Computed values

* wurtzite gallium mononitride, Ge–Fe complex (Ge_Ga–Fe_Ga), charge +1, spin 5/2, about Cs symmetry, nucleus: Ga with 4 N at 1.94 to 1.95 Å, 3.19 Å from the atom with the most spin, mean of 2 alike: PBEsol on HSE06 geometries (remark: the isotropic part lacks core polarization) A_iso(⁶⁹Ga) 10.0 MHz, Ga-69 dipolar hyperfine constant A_dip (A∥ = A_iso + 2A_dip) 1.29 MHz
* zinc-blende gallium monoarsenide [F-43m], vacancy–Zn complex (V_As–Zn_Ga), charge +1, spin 1/2, about Cs symmetry, nucleus: Ga with 4 As at 2.45 to 2.47 Å, 4.03 Å from the atom with the most spin, mean of 2 alike: PBEsol on HSE06 geometries (remark: this charge is never the stable one; the isotropic part lacks core polarization) A_iso(⁶⁹Ga) 47.0 MHz, Ga-69 dipolar hyperfine constant A_dip (A∥ = A_iso + 2A_dip) 3.85 MHz
* monoclinic gallium sesquioxide, Zn–Ge complex (Zn_Ga–Ge_Ga), charge +1, spin 1/2, on the Ga site with 4 O at a mean 1.84 Å and the Ga site with 4 O at a mean 1.84 Å, about C1 symmetry, nucleus: Ga with 4 O at 1.82 to 1.87 Å, 3.23 Å from the atom with the most spin: DD-PBE0 on HSE06 geometries (remark: the isotropic part lacks core polarization) A_iso(⁶⁹Ga) -25.1 MHz, Ga-69 dipolar hyperfine constant A_dip (A∥ = A_iso + 2A_dip) 0.55 MHz
* zinc-blende gallium monophosphide, Cr substitutional on Ga, charge 0, spin 3/2, about C3v symmetry, nucleus: Ga with 4 P at 2.35 to 2.36 Å, 3.81 Å from the atom with the most spin, mean of 3 alike: PBEsol on HSE06 geometries (remark: the isotropic part lacks core polarization) A_iso(⁶⁹Ga) 17.0 MHz, Ga-69 dipolar hyperfine constant A_dip (A∥ = A_iso + 2A_dip) 0.35 MHz
* indium gallium zinc oxide [P2/m], W–Li complex (W_In–Li_Zn), Ga and Zn ordered in rows, charge 0, spin 1, on the In site with 6 O at a mean 2.19 Å, about C1 symmetry, nucleus: Ga with 5 O at 1.84 to 2.17 Å, 3.59 Å from the atom with the most spin: r²SCAN on HSE06 geometries (remark: sensitive to the k-mesh; rough, as it's sensitive to the k-mesh; the isotropic part lacks core polarization; in a test radical the isotropic part was over 25% off the all-electron value) A_iso(⁶⁹Ga) 14.1 MHz, Ga-69 dipolar hyperfine constant A_dip (A∥ = A_iso + 2A_dip) 0.68 MHz